First-principles data

When an ultrathin sheet of VAlTe4 is calculated with PBE, the density of states within about 0.4 eV of the Fermi level is 0.545 states/eV per atom and the largest spin moment on one atom is 1.154 μB. We ran rVV10 on MoTi4V2N7 in R3m (on the lattice of ZrTi4V2N7) and found that its density of states within about 0.4 eV of the Fermi level is 0.584 states/eV per atom. We ran PBEsol on orthorhombic VTiC2 in Imma and found that its density of states within about 0.4 eV of the Fermi level is 0.421 states/eV per atom. We ran PBEsol on trigonal GaPtLiCl6 in P-31c (remark: doubtful: a missing or small moment may come from starting with too little spin, or none) and found that its density of states within about 0.4 eV of the Fermi level is 0.433 states/eV per atom. When orthorhombic ordered Ta0.25Nb0.75O2 in Cmmm (+1% (001) biaxial strain) is calculated with PBE, the density of states within about 0.4 eV of the Fermi level is 0.452 states/eV per atom and the mean in-plane stress, positive in tension is 2.935 GPa. When tetragonal Al2Ni9Nb in P4/mmm is calculated with PBE (remark: doubtful), the density of states within about 0.4 eV of the Fermi level is 0.501 states/eV per atom. We ran r²SCAN+rVV10 on TaSnPt2Te8 in P2/m and found that its density of states within about 0.4 eV of the Fermi level is 0.512 states/eV per atom. We ran WC on rhombohedral SnMn3N in R-3m and found that its density of states within about 0.4 eV of the Fermi level is 0.745 states/eV per atom and its largest spin moment on one atom is 2.446 μB. Experiment gives SnMn3N (T1 tetragonal (c/a > 1)) an ordered moment of 3.5 μB (for Mn, Mn(III) site, approximate, preliminary data, neutron diffraction). When cubic Mn2ZnSe4 in Fd-3m (+1.5% [001] uniaxial strain) is calculated with PW91, the density of states within about 0.4 eV of the Fermi level is 0.410 states/eV per atom, the spin polarisation near the Fermi level is 62.07 % and the largest spin moment on one atom is 3.764 μB. We ran PW91 on AuCuSn2 in P-3m1 (+3% biaxial strain in the (0001) plane) and found that its density of states within about 0.4 eV of the Fermi level is 0.378 states/eV per atom, its energy relative to the unstrained cell is 15.58 meV/atom and its mean in-plane stress, positive in tension is 3.814 GPa. When Sb2Sr2CdFe2O8 in I4/mmm is calculated with PBE+D3(BJ) (remark: doubtful: the average over energy may be far from the value at the Fermi level itself, and can even change the other way), the density of states within about 0.4 eV of the Fermi level is 0.329 states/eV per atom and the spin polarisation near the Fermi level is -53.68 %. We ran r2SCAN on HfZrTi2Se8 in Pmm2 (remark: doubtful) and found that its density of states within about 0.4 eV of the Fermi level is 0.463 states/eV per atom and its spin polarisation near the Fermi level is 55.74 %. We ran r2SCAN on trigonal Sn3Au7Ag2 in P3m1 and found that its density of states within about 0.4 eV of the Fermi level is 0.238 states/eV per atom. When monoclinic Ni8CoFe3 in P2/m (+0.75% [001] uniaxial strain) is calculated with LDA, the density of states within about 0.4 eV of the Fermi level is 0.824 states/eV per atom, the spin polarisation near the Fermi level is -58.44 % and the largest spin moment on one atom is 3.020 μB. We ran PBEsol on monoclinic ordered Zr0.5Ti0.5SnS4 in P2/m (fixed ZrTiSn2Se8 cell) and found that its density of states within about 0.4 eV of the Fermi level is 0.206 states/eV per atom. When monoclinic ZrHf5N6 in P2/m is calculated with r2SCAN, the density of states within about 0.4 eV of the Fermi level is 0.278 states/eV per atom. We ran PBE+D3(BJ) on TaMo2SnSe3S5 in P3m1 and found that its density of states within about 0.4 eV of the Fermi level is 0.330 states/eV per atom. We ran LDA on InB7P8 in Pmm2 (at 6 GPa) and found that its density of states within about 0.4 eV of the Fermi level is 0.096 states/eV per atom. When rhombohedral Ga4Fe6Li in R-3m (-4.5% (0001) biaxial strain) is calculated with PBE, the density of states within about 0.4 eV of the Fermi level is 0.520 states/eV per atom, the spin polarisation near the Fermi level is -27.07 % and the largest spin moment on one atom is 2.001 μB. We ran SCAN on hexagonal LiNa5Se6 in P-62m (under 3 GPa) (remark: doubtful: the k-mesh, or the interpolation on it, may be too coarse) and found that its density of states within about 0.4 eV of the Fermi level is 0.220 states/eV per atom. We ran LAK on orthorhombic PtWSi in Pnma and found that its density of states within about 0.4 eV of the Fermi level is 0.491 states/eV per atom. We ran PBE on orthorhombic NbTa2N3 in Pmm2 and found that its density of states within about 0.4 eV of the Fermi level is 0.113 states/eV per atom. When monoclinic ordered TiSi0.625Ge0.375 in Cm is calculated with PBE, the density of states within about 0.4 eV of the Fermi level is 0.592 states/eV per atom. We ran PW91 on monoclinic VTiO4 in Pc (-3% (010) biaxial strain) and found that its density of states within about 0.4 eV of the Fermi level is 0.394 states/eV per atom and its largest spin moment on one atom is 0.875 μB.